Br6CsI (P-1) (initial structure: P1) was studied in HSE06, where its energy relative to the P-1 structure equals 0.00 meV/atom.